Within DFT (PBE), Cu<sub>2</sub>ClBr (space group P3m1, #156) is found to have a hole mass (harmonic mean over directions) of 0.669 m_e.